Computed values

SnGa4S7 [Pc, monoclinic] by HSE06 (remark: doubtful: it includes the strain energy of another functional's geometry) → formation energy per atom -0.73 eV per atom
Ti4AlC3 [P63/mmc, hexagonal] by r2SCAN+D3(BJ) → density of states N(E) averaged over approximately E_F ± 0.4 eV 0.262 states/eV per atom
Sc2Rh5B2Ge [P4/mbm, tetragonal] by HSE06 → density of states N(E) averaged over approximately E_F ± 0.4 eV 0.172 states/eV per atom
ordered Zr0.5Ti0.5Te2 [P2/m, monoclinic], In_Ti center, 1/4 substitution by r2SCAN-L → density of states N(E) averaged over approximately E_F ± 0.4 eV 0.356 states/eV per atom
Fe3PtPd2 [Pmmm, orthorhombic], (110) face, d_slab = 8.7 Å by BEEF-vdW → computed VBM–CBM gap 0.00 eV
BaZn2Sb2, (100)-oriented slab, around 13 Å in thickness, indices relative to the ordered structure's axes, outermost Zn exchanged for Cd by r2SCAN → density of states N(E) averaged over approximately E_F ± 0.2 eV 0.420 states/eV per atom
La6RuPt2Pd [R3, rhombohedral], V_Pt[0] center (next to 6 La and 1 Ru), vs. pure elements, 30 atoms/cell by PET-OMat-S (machine-learned potential) → formation enthalpy 2.42 eV
Y8As4PSe3 [R-3m, rhombohedral], Se_As[0] center (site 2 of 2), cell size N_atoms = 32 by HSE06 → density of states N(E) averaged over approximately E_F ± 0.4 eV 0.274 states/eV per atom
Ir4AlIn2Sn3 [P2/m, monoclinic] by OFR2 (remark: doubtful: it includes the strain energy of another functional's geometry) → formation energy per atom -0.32 eV per atom
Ge2SnSiO8 [P-1, triclinic] by HSE06@PBE → computed VBM–CBM gap 3.78 eV
MoFe2Pt3 [P4/mmm, tetragonal], (110) face, d_slab = 5.7 Å by r2SCAN → E_vac − E_F 4.94 eV
InGaBP3 [Cm, monoclinic], (010) face, d_slab = 9.1 Å by HSE06 → computed VBM–CBM gap 1.64 eV
Zr4AsSe3S2 [C2/m, monoclinic] by PBEsol → cell volume per atom 22.0 Å³/atom
WCl3Br [Immm, orthorhombic], Br_i[0] center, cell size N_atoms = 30 by LDA (remark: doubtful) → total spin moment per cell 0.175 μB, largest single-site spin moment (m_max) 0.064 μB
2H delafossite CuAlO2, Ru_Al center, Ru doping level: 25% by PBEsol (remark: doubtful: the moment doesn't fit the electron count, so bands are partly filled on this k-mesh) → total spin moment per cell 0.800 μB, largest single-site spin moment (m_max) 0.646 μB
Ba3Lu2O6 [I4/mmm] by WC (remark: doubtful: it includes the strain energy of another functional's geometry) → formation energy per atom -3.20 eV per atom
Cd4SSe3 [C2/m], (010) surface, 3.9 Å film by r2SCAN → avg. NN distance r_NN 2.558 Å, film thickness t from the outermost nuclear positions 2.761 Å, minimum distance between any two atoms 2.497 Å
K3H2F [P-3m1, trigonal] by HSE06 → computed VBM–CBM gap 4.63 eV
ordered GaAs0.125Sb0.875 [Amm2, orthorhombic], As_Sb[0] center (site 1 of 4), vs. pure elements, 32 atoms/cell by r2SCAN+rVV10 → formation enthalpy -0.26 eV
Au2Ag [I4/mmm, tetragonal], (001) face, d_slab = 18.4 Å by optB86b-vdW → E_vac − E_F 5.18 eV
ScGeSe [P4/nmm, tetragonal] by rev-vdW-DF2 (remark: doubtful: it includes the strain energy of another functional's geometry) → formation energy per atom -1.12 eV per atom
RhPt3 [I4/mmm, tetragonal], (100) face, d_slab = 9.7 Å by PBEsol → γ_surf 2.39 J/m²
CuC4N2H4Cl2, two-dimensional crystal by HSE06 → unit-cell edge length a 3.874 Å, unit cell dimension b 6.808 Å, thickness d from the bottommost to the topmost atom 3.987 Å
NbW3Se6Te2 [P3m1], Sb substituting for Te (site 1 of 2), 1 in 8 by r2SCAN+rVV10 → density of states N(E) averaged over approximately E_F ± 0.4 eV 0.342 states/eV per atom
Na2ThAs2 [P-3m1, trigonal], (10-11) face, d_slab = 17.2 Å by HISS → computed VBM–CBM gap 0.71 eV
HfZr2NbZn8 [Cm, monoclinic], V_Zr[0] center (next to 1 Hf, 12 Zn and 3 Zr), vs. pure elements, 36 atoms/cell by vdW-DF3-opt2 (remark: doubtful: it includes the strain energy of another functional's geometry) → formation enthalpy 1.79 eV
Ba2SrSTeSe [Pm, monoclinic] by r2SCAN → isotropic aggregate V_S 2.243 km s⁻¹, Debye temperature (elastic) 224.7 K
La4Zn4SiGe3 [Imm2, orthorhombic] by PET-OMAD-S (machine-learned potential) → formation energy per atom -0.68 eV per atom
CsRu2As2 [I4/mmm, tetragonal], (101) face, d_slab = 15.5 Å by r2SCAN+D3(BJ)-ATM → γ_surf 1.24 J/m²
wurtzite MgS [P63mc, hexagonal], (11-20) face, d_slab = 10.1 Å by GW (G0W0@r2SCAN) → computed VBM–CBM gap 5.80 eV
Ca2Co4Ge3P [P4mm, tetragonal] by GAM (remark: doubtful: it includes the strain energy of another functional's geometry) → formation energy per atom -0.16 eV per atom
Ru9Ir5 [P3m1, trigonal] by HSE12s → density of states N(E) averaged over approximately E_F ± 0.4 eV 0.684 states/eV per atom